zinc blende GaAs, C interstitial (C_i), charge +1, spin 1/2, about C2v symmetry, nucleus: As with 4 Ga at 2.43 to 2.46 Å, 5.55 Å from the atom with the most spin, mean of 4 alike
functional: HSE06
quadrupole coupling constant e²qQ/h of ⁷⁵As: 6.53 MHz
quadrupole asymmetry parameter: 0.76
integrated spin magnetization in the atom's Voronoi volume: 0.012 electrons
net s-electron spin within the atom's projector augmented-wave sphere: 0.001 electrons
Np↑ − Np↓ in the atom's PAW sphere: 0.006 electrons